First-principles data

compound	symmetry	theory	remark	result
CaLa2Ru	P4/mmm, No. 123	PET-OMat-S (machine-learned potential)	-	stiffness matrix element C44 10.16 GPa; Poisson's ratio ν_H in the Hill approximation 0.369; isotropic aggregate V_P 2.879 km/s; polycrystalline transverse sound velocity 1.313 km/s; θ_D from elastic constants 138.3 K
In3Ga2N5	R3m	PET-OMAD-S (machine-learned potential)	-	stiffness matrix element C44 51.11 GPa; Poisson's ratio ν_H in the Hill approximation 0.312; theoretical Vickers hardness (H_v, empirical model) 9.387 GPa; isotropic aggregate V_P 5.853 km/s; polycrystalline transverse sound velocity 3.059 km/s; θ_D from elastic constants 424.3 K
Cd2Zn3S3Se2	R3m, No. 160	PET-OMat-S (machine-learned potential)	-	stiffness matrix element C44 20.01 GPa; Poisson's ratio ν_H in the Hill approximation 0.319; isotropic aggregate V_P 4.274 km/s; polycrystalline transverse sound velocity 2.205 km/s; θ_D from elastic constants 255.3 K
Sc3LiIn3Si2	P-62m	PET-OMAD-S (machine-learned potential)	-	stiffness matrix element C44 55.63 GPa; Poisson's ratio ν_H in the Hill approximation 0.271; isotropic aggregate V_P 4.998 km/s; polycrystalline transverse sound velocity 2.800 km/s; θ_D from elastic constants 349.0 K
HfZnNiAl	P63mc, No. 186	MACE-MPA-0 (machine-learned potential)	-	stiffness matrix element C44 72.02 GPa; Poisson's ratio ν_H in the Hill approximation 0.271; isotropic aggregate V_P 5.206 km/s; polycrystalline transverse sound velocity 2.916 km/s; θ_D from elastic constants 388.6 K
Cs2SiCl5I	I4mm	PET-MAD-S 1.6+D3(BJ) (machine-learned potential)	-	stiffness matrix element C44 9.82 GPa; Poisson's ratio ν_H in the Hill approximation 0.253; isotropic aggregate V_P 2.575 km/s; polycrystalline transverse sound velocity 1.480 km/s; θ_D from elastic constants 155.4 K
Ta5Fe	P4/mmm	PET-OMat-S (machine-learned potential)	-	stiffness matrix element C44 53.93 GPa; Poisson's ratio ν_H in the Hill approximation 0.377; isotropic aggregate V_P 4.101 km/s; polycrystalline transverse sound velocity 1.821 km/s; θ_D from elastic constants 238.0 K
Ga2Al5P4Sb3	R3m, No. 160	PBEsol	-	stiffness matrix element C44 31.58 GPa; Poisson's ratio ν_H in the Hill approximation 0.272; theoretical Vickers hardness (H_v, empirical model) 5.443 GPa; isotropic aggregate V_P 5.502 km/s; polycrystalline transverse sound velocity 3.079 km/s; θ_D from elastic constants 354.6 K
Sc2HfCu	P4/mmm, No. 123	PET-OMat-S (machine-learned potential)	-	stiffness matrix element C44 50.31 GPa; Poisson's ratio ν_H in the Hill approximation 0.291; isotropic aggregate V_P 4.333 km/s; polycrystalline transverse sound velocity 2.352 km/s; θ_D from elastic constants 287.0 K
TiNbNi2Zn2	P-3m1, No. 164	PET-OMat-S (machine-learned potential)	-	stiffness matrix element C44 42.30 GPa; Poisson's ratio ν_H in the Hill approximation 0.321; isotropic aggregate V_P 5.424 km/s; polycrystalline transverse sound velocity 2.787 km/s; θ_D from elastic constants 387.5 K
ZnGa4As4S	R3m, No. 160	PET-OMAD-S (machine-learned potential)	-	stiffness matrix element C44 31.70 GPa; Poisson's ratio ν_H in the Hill approximation 0.263; isotropic aggregate V_P 4.728 km/s; polycrystalline transverse sound velocity 2.681 km/s; θ_D from elastic constants 316.3 K
Ti2Pt2Cu2InAl	P-4m2, No. 115	PET-OMat-S (machine-learned potential)	-	stiffness matrix element C44 73.38 GPa; Poisson's ratio ν_H in the Hill approximation 0.379; isotropic aggregate V_P 4.456 km/s; polycrystalline transverse sound velocity 1.970 km/s; θ_D from elastic constants 266.3 K
Ba2NiSeO6	Fm-3m	PBEsol	not the ground state	stiffness matrix element C44 99.15 GPa; max. atomic spin moment m_s 1.485 μ_B; Poisson's ratio ν_H in the Hill approximation 0.297; isotropic aggregate V_P 5.732 km/s; polycrystalline transverse sound velocity 3.082 km/s; θ_D from elastic constants 443.6 K
In6P3As2Sb	P-4m2, No. 115	PBEsol	-	stiffness matrix element C44 35.17 GPa; Poisson's ratio ν_H in the Hill approximation 0.299; theoretical Vickers hardness (H_v, empirical model) 4.057 GPa; isotropic aggregate V_P 4.223 km/s; polycrystalline transverse sound velocity 2.261 km/s; θ_D from elastic constants 248.4 K
RaInO6I	P312, No. 149	PET-MAD-S 1.6 (machine-learned potential)	-	stiffness matrix element C44 41.24 GPa; Poisson's ratio ν_H in the Hill approximation 0.293; isotropic aggregate V_P 4.623 km/s; polycrystalline transverse sound velocity 2.501 km/s; θ_D from elastic constants 325.4 K
CuGeAs2	I-42d, No. 122	PET-OMAD-S (machine-learned potential)	-	stiffness matrix element C44 17.59 GPa; Poisson's ratio ν_H in the Hill approximation 0.423
ZrHf2B6	P6/mmm	PET-OMat-S (machine-learned potential)	-	stiffness matrix element C44 253.9 GPa; Poisson's ratio ν_H in the Hill approximation 0.129; isotropic aggregate V_P 7.625 km/s; polycrystalline transverse sound velocity 4.977 km/s; θ_D from elastic constants 752.2 K
Sc2ZrTiCu8	I4/mmm, No. 139	PET-OMat-S (machine-learned potential)	-	stiffness matrix element C44 56.97 GPa; Poisson's ratio ν_H in the Hill approximation 0.332; isotropic aggregate V_P 4.988 km/s; polycrystalline transverse sound velocity 2.504 km/s; θ_D from elastic constants 340.4 K
Hf2CuC	P63/mmc, No. 194	SevenNet-l3i5 (machine-learned potential)	-	stiffness matrix element C44 69.81 GPa; Poisson's ratio ν_H in the Hill approximation 0.293; isotropic aggregate V_P 4.303 km/s; polycrystalline transverse sound velocity 2.328 km/s; θ_D from elastic constants 308.2 K
Ti3Mo2Si3C8	P3m1, No. 156	PET-OMAD-S (machine-learned potential)	-	stiffness matrix element C44 37.67 GPa; Poisson's ratio ν_H in the Hill approximation 0.344; isotropic aggregate V_P 7.828 km/s; polycrystalline transverse sound velocity 3.815 km/s; θ_D from elastic constants 559.4 K
Hg2Cd4SeTe5	P3m1	SOGGA	-	stiffness matrix element C44 11.02 GPa; Poisson's ratio ν_H in the Hill approximation 0.365; isotropic aggregate V_P 3.047 km/s; polycrystalline transverse sound velocity 1.405 km/s; θ_D from elastic constants 147.0 K
BiInSe2	R-3m, No. 166	PBEsol	-	stiffness matrix element C44 38.69 GPa; Poisson's ratio ν_H in the Hill approximation 0.273; isotropic aggregate V_P 3.159 km/s; polycrystalline transverse sound velocity 1.765 km/s; θ_D from elastic constants 194.1 K
Ga4Al3P3Sb4	R3m, No. 160	SevenNet-l3i5 (machine-learned potential)	-	stiffness matrix element C44 24.66 GPa; Poisson's ratio ν_H in the Hill approximation 0.292; theoretical Vickers hardness (H_v, empirical model) 3.939 GPa; isotropic aggregate V_P 4.520 km/s; polycrystalline transverse sound velocity 2.451 km/s; θ_D from elastic constants 276.0 K
LiIn2SbS2	I-4m2, No. 119	PET-OMat-S (machine-learned potential)	-	stiffness matrix element C44 21.73 GPa; Poisson's ratio ν_H in the Hill approximation 0.282; isotropic aggregate V_P 3.687 km/s; polycrystalline transverse sound velocity 2.031 km/s; θ_D from elastic constants 223.5 K